DFT-HSE06 run on Hg3Zn12S3As2Se10 (space group Cm), close pair finished: calculated gap between filled and empty levels = 0.000 eV
rMS-RPBEl run on Ca2MgO3 (space group Immm), (001) surface, 4.9 Å film finished: calculated smallest direct gap = 1.714 eV
DFT-r2SCAN run on Fe₂Pt₂Ni₅ (001) surface (space group C2/m, No. 12), 6.2 Å film finished: magnetic moment = 1.20 μB/atom
SevenNet-0 (machine-learned potential) run on LiInSi2O6 (space group C2/c), (001) surface, 10.1 Å film finished: surface energy = 1.15 J/m2
r2SCAN+D3(BJ) run on Mo₅S₆Se₄ (space group Cm, No. 8), two-dimensional crystal, 2 layers finished: electron affinity = 4.23 eV
DFT-r2SCAN run on Ni₆InSn (space group P6̄m2, No. 187), neutral vacancy on the nickel sublattice (VNi) (site 2 of 2), 24-atom cell, from the pure elements finished: formation energy = 0.76 eV
B3PW91 run on kieserite-type H₂CoSO₅ finished: calculated widest gap near the Fermi level = 4.551 eV, calculated gap between filled and empty levels = 4.551 eV, largest spin moment on one atom = 2.738 μB
DFT-PBEsol run on Ca₂La₂Ir₈As₅P₃ (space group Imm2, No. 44) finished: calculated band gap = 0.00 eV
DFT (LDA) run on Sc₂Mo₂C₃ (001) surface (space group C2/m, No. 12), 10.3 Å film finished: work function = 3.86 eV
DFT-PBEsol run on Pb₇Se₆Te (100) surface (space group C2/m, No. 12), 13.6 Å film finished: calculated band gap = 0.77 eV
DFT-r2SCAN run on Ru₂Rh₂NiAl₅, slab model of the (110) surface, about 8 Å thick, with Ir for the outermost Ru finished: work function = 4.91 eV
DFT-PBEsol run on Mg₃Nb₆O₁₁ (space group P3̄m1, No. 164), titanium dopant on a niobium site (TiNb), 1 in 12 (remark: doubtful: the moment doesn't fit the electron count, so bands are partly filled on this k-mesh) finished: net spin moment of the cell = 0.840 μB, largest spin moment on one atom = 0.161 μB